Calculated properties

compound; system; functional; remark; average length of the stretching bonds [Å]
α-cristobalite SiO2(101) slab bearing 4.9 single silanols (≡Si-OH) per square nanometer of surface; band of the Si-O stretch of OH bonded to Hf and Si (one mode per cell) at the reacting site after the step Hf-O-H* + HfCl4 → Hf-O-HfCl3* + HCl (earlier: HfCl4 binds at O-H and loses Cl as HCl, then H2O replaces the grafted group's Cl with OH, releasing HCl (three times)), 1.6 nm² surface cell; DFT (PBEsol); the product may have lower forms; 1.693